When rhombohedral BaAg2PbCl6 in R3 is calculated with r²SCAN+rVV10, the m* of holes parallel to the (001) plane is 1.5 m0 and the hole effective mass along the c axis is 1.3 m0.